bare (110) face of tungsten, reaction HfCl4 → HfCl3* + Cl* at a full inhibitor layer of phenylphosphonic acid (bound by PhPO3H2 → PC6H6O3* + ½ H2; 2.0 per nm²), 1.48 nm² periodic slab model by r2SCAN+rVV10 => transition-state Bader charge of the reacting W atom 0.31 e, transition-state Bader charge of the reacting Hf atom 2.49 e, transition-state Bader charge of the reacting Cl atom -0.63 e